DFT results

[rev-vdW-DF2] gaseous Zn(C14H24N)(C5Me5) (C14H24N has SMILES Cc1c(C)c(C)[c-](CCCN(C)C)c1C), from the crystal with space group P21/c, 4 formula units per primitive cell: dipole moment = 4.11 D, d_avg(Zn–C) = 2.049 Å, d_avg(Zn–N) = 2.252 Å
[PBE0-D3(BJ)] gaseous SnH2Cl2: dipole moment = 2.59 D, E(HOMO) = -8.96 eV, calculated HOMO–LUMO gap = 7.49 eV, vibrational zero-point energy = 42.3 kJ mol⁻¹, standard entropy S° at 298 K = 314 J/(mol K), harmonic IR peak position of the most intense band = 379 1/cm
[scalar-relativistic r2SCAN] an isolated pair of neutral Al and Ta atoms, lowest electronic state found, positive if the Ta end is positive: electric dipole moment at an internuclear distance of 1.2 Å = 2.00 D, electric dipole moment at an internuclear distance of 1.3 Å = 2.38 D, electric dipole moment at an internuclear distance of 1.4 Å = 2.47 D, electric dipole moment at an internuclear distance of 1.5 Å = 2.39 D, electric dipole moment at an internuclear distance of 1.6 Å = 2.12 D, electric dipole moment at an internuclear distance of 1.8 Å = 1.42 D
[PBE0-D3(BJ)] gaseous MoCl5(OSiMe3): dipole moment = 5.61 D, E(HOMO) = -8.52 eV, calculated HOMO–LUMO gap = 3.23 eV, vibrational zero-point energy = 320.9 kJ mol⁻¹, standard entropy S° at 298 K = 583 J/(mol K), harmonic IR peak position of the most intense band = 850 1/cm
[ωB97X-D3(BJ)] gaseous Mo(OOSi(OSiH3)3)Cl4: dipole moment = 3.28 D
[ωB97X-D3(BJ)] gaseous WOF4: dipole moment = 0.39 D
[scalar-relativistic r2SCAN] isolated neutral Be–Cs atom pair, most stable electronic state found, plus sign indicates excess positive charge on the Cs side: electric dipole moment at an internuclear distance of 0.4 Å = 2.56 D, electric dipole moment at an internuclear distance of 0.45 Å = 3.06 D, electric dipole moment at an internuclear distance of 0.5 Å = 2.21 D, electric dipole moment at an internuclear distance of 0.6 Å = 1.01 D, electric dipole moment at an internuclear distance of 0.7 Å = -0.57 D, electric dipole moment at an internuclear distance of 0.8 Å = 0.55 D
[scalar-relativistic r2SCAN] an isolated pair of neutral Ca and Co atoms, lowest electronic state found, positive if the Co end is positive: electric dipole moment at an internuclear distance of 1.1 Å = -3.32 D, electric dipole moment at an internuclear distance of 1.2 Å = -3.93 D, electric dipole moment at an internuclear distance of 1.3 Å = -4.36 D, electric dipole moment at an internuclear distance of 1.4 Å = -4.60 D, electric dipole moment at an internuclear distance of 1.5 Å = -4.67 D, electric dipole moment at an internuclear distance of 1.6 Å = -4.67 D
[ωB97M-V without VV10//ωB97X-D3(BJ)] gaseous LiCp, name: (cyclopentadienyl)lithium: dipole moment = 3.87 D
[PBE0-D3(BJ)] gaseous SeH(iPr): dipole moment = 1.65 D, E(HOMO) = -6.42 eV, calculated HOMO–LUMO gap = 6.05 eV, vibrational zero-point energy = 266.6 kJ mol⁻¹, standard entropy S° at 298 K = 332 J/(mol K), harmonic IR peak position of the most intense band = 1247 1/cm
[ωB97M-V without VV10//ωB97X-D3(BJ)] gaseous SiCl3(O2CH), name: trichloro(formato)silane: dipole moment = 1.63 D
[PBE0-D3(BJ)] gaseous SnCl3(NHMe): dipole moment = 2.81 D, E(HOMO) = -7.75 eV, calculated HOMO–LUMO gap = 5.37 eV, vibrational zero-point energy = 151.3 kJ mol⁻¹, standard entropy S° at 298 K = 425 J/(mol K), harmonic IR peak position of the most intense band = 497 1/cm